First-principles data

compound; system; method; remark; I 3d5/2 CLS vs. Si-bonded I in gas-phase SiH2I2 [eV]
bare a-InGaZnO4 surface; "I atom (in H2ISi; bonded to Si) of reacted SiH2I2 (split into H2ISi (on O) and I (on Zn)), surface coverage 0.86 nm⁻²"; HSE06 ΔSCF on r2SCAN+rVV10 geometries; "not checked against measurements; one small patch, and a learned potential made the glass; other products may be lower"; -0.71